{"compound": "Ta₄N₅", "space_group": "I4/m, tetragonal", "system": "one C atom captured by the N monovacancy, minimum-energy site among the crystallographically distinct N positions", "method": "PBEsol on rescaled r²SCAN geometries", "remark": "not checked against measurements", "common logarithm of the vacancy content per matrix atom that puts half of the C in C–vacancy complexes at 100 °C": -62.5, "common logarithm of the vacancy content per matrix atom that puts half of the C in C–vacancy complexes at 400 °C": -34.9, "common logarithm of the vacancy content per matrix atom that puts half of the C in C–vacancy complexes at 800 °C": -22.1}